Computed values

- Ru–CH$_2$C(CH)CH$_2$ bond cleavage in Ru(CH$_2$C(CH)CH$_2$)(C$_6$H$_6$)*, yielding Ru(C$_6$H$_6$)* and CH$_2$C(CH)CH$_2$*, on Ru(0001): rev-vdW-DF2 (remark: this method puts whole depositions too far uphill) ΔE of reaction with adsorbates at infinite separation 0.04 eV